Computed values

HfZrO4 in Pc, Si on Hf's site next to W on Hf's site, polar orthorhombic phase, Hf and Zr in alternate (001) planes, charge 0, spin 1, about C1 symmetry, nucleus: Hf with 7 O at 2.03 to 2.30 Å, 3.74 Å from the atom with the most spin; DFT-HSE06 (remark: hardly checked against measurements for such a metal; the isotropic part lacks core polarization); principal ¹⁷⁷Hf hyperfine value (smallest in size): 2.84 MHz; principal ¹⁷⁷Hf hyperfine value (middle in size): 3.22 MHz; principal ¹⁷⁷Hf hyperfine value (largest in size): 3.86 MHz
α-cristobalite SiO2(101) with 4.9 single silanols per nm², band of the La-O stretch of OH bonded to La (one mode per cell) at the reacting site before the step La-O-H* + HfCl4 → La-O-HfCl3* + HCl (earlier: LaCp3 binds at O-H and loses Cp as CpH, then H2O replaces the grafted group's Cp with OH, releasing CpH (twice)), 1.6 nm² cell; DFT-PBEsol (remark: other bonds also changed, which the equation doesn't show); mean length of the stretching bonds: 2.125 Å